DFT results

crystal, symmetry, case, theory, result
BaFe(SeO4)2, P-1, at 300 K, r²SCAN+U, lattice thermal conductivity 2.0 W/(m K); isotopically pure lattice thermal conductivity 2.0 W/(m K); lattice thermal conductivity in 100 nm grains 1.7 W/(m K); lattice thermal diffusivity 0.90 mm²/s; isochoric heat capacity 2.23 MJ/(m³ K); heat capacity weighted anharmonic linewidth percent of frequency 3.3
RbSm(CO3)2, C2/c, -, r2SCAN, mean on site force constant (Rb) 44 N/m; mean on site force constant (Sm) 224 N/m; mean on site force constant (C) 894 N/m; mean on site force constant (O) 388 N/m